Within PET-MAD-S 1.6 (machine-learned potential), ZrTa6C7 in C2/m (remark: without LO-TO splitting) is found to have an ω_max(Γ) of 637 cm⁻¹.
Within HSE06+D3(BJ), W₂S₃Se in No. 160 (R3m chemical order, 20% hetero-pairs) is found to have a theoretical E_g of 0.8 eV.